Simulation summary

LDA run on cubic BaClF (F4̄3m, #216) finished: theoretical density = 4.212 g cm⁻³, mean NN distance = 2.906 Å, cell length a = 6.712 Å, average distance from the Ba site to its 8 nearest neighbors = 2.906 Å [experiment: BaClF (phase not stated): density 4.51 g/cm³ (291 K, tetragonal)]
PBE run on Sn7S2Se5 (R-3m) finished: theoretical density = 5.673 g cm⁻³, mean NN distance = 2.988 Å, cell length a = 4.243 Å, unit cell dimension c = 72.67 Å, average distance from the Sn site to its 6 nearest neighbors = 2.999 Å